Simulation summary

r2SCAN predicts that Sm3Ru2Ge2 in Pbcm has an energy above the convex hull of 7 meV per atom. r2SCAN predicts that Y₄C₂P in Cmcm has an energy above the convex hull of 0.0 meV per atom, a cohesive energy of the solid of 5.86 eV atom⁻¹, a total density of states (TDOS) at E_F of 0.12 per eV per atom and a band value of the electronic specific heat coefficient of 1.96 mJ/(mol K²). r2SCAN gives FeAl₂Si₂ in C2/m an energy above the convex hull of 57 meV per atom, a total density of states (TDOS) at E_F of 0.26 per eV per atom, a band value of the electronic specific heat coefficient of 3.05 mJ/(mol K²) and a theoretical density of 3.96 g/cm3. r2SCAN gives VWAl in Cmcm an energy above the convex hull of 91 meV per atom. r2SCAN predicts that V3W3Al2 in Pmm2 has an energy above the convex hull of 70 meV per atom. r2SCAN gives RbFeIO₆ in P312 an energy above the convex hull of 16 meV per atom. r²SCAN+rVV10 predicts that K₃TlNp₂Te₆ in C2/m has an energy above the convex hull of 36 meV per atom. r2SCAN gives Nb5CrMn4 in P4/mmm an energy above the convex hull of 83 meV per atom. r²SCAN+rVV10 gives Tm3Sb in P42/n an energy above the convex hull of 16 meV per atom. r2SCAN predicts that SmCuAl in P-62m has an energy above the convex hull of 0.0 meV per atom. r²SCAN+rVV10 gives NpS₂I₂ in C2/m an energy above the convex hull of 11 meV per atom. r²SCAN+U+rVV10 predicts that Mo₂SbO₈ in C2/m has an energy above the convex hull of 107 meV per atom, a theoretical density of 5.32 g/cm3 and a SOC-corrected formation energy of -1.697 eV atom⁻¹.